Ru (space group #194), complex of an interstitial O atom and a substitutional S_Ru defect, 96 atoms in the defect-free supercell by r²SCAN (remark: not checked against measurements; the interaction reaches far, so further shells and periodic images may matter) → Eb of the most stable configuration found (Eb > 0 for attraction) 1.249 eV